DFT results

According to PBEsol + Landauer transport, the Σ21 (4-21)[11-2] symmetric tilt grain boundary in CsCl-type NiAl (remark: the same calculation in r2SCAN missed its lab check on pure metals' clean boundaries) has a resistance-area product of 0.596 fΩ m², an average reflection probability R of 38.1 % and an areal Landauer conductance of 0.6388 ×10¹⁵ S/m².